Simulation summary

amorphous form of InGaZnO$_{4}$, O atom (neighbours Ga at 2.00 Å (which has 4 O), Zn at 2.08 Å (4 O), In at 2.09 Å (4 O), Zn at 2.14 Å (4 O); 3.72 Å from the defect) at interstitial H (charge -1; as H on metal; nearest metals Zn at 1.6 Å, Ga at 1.9 Å, Zn at 2.7 Å, Zn at 3.0 Å and Zn at 3.6 Å) by DFT-r2SCAN (remark: not checked against measurements; a learned potential made the glass; usually not the lowest form at this charge; without the cell's charged background, about 0.2 eV higher per unit of positive charge; with the core hole its sign may differ) -> initial-state O 1s binding-energy shift (relative to its element's mean in the defect-free film) 0.54 eV, initial-state O 1s binding-energy shift (relative to the same atom without the defect) -0.59 eV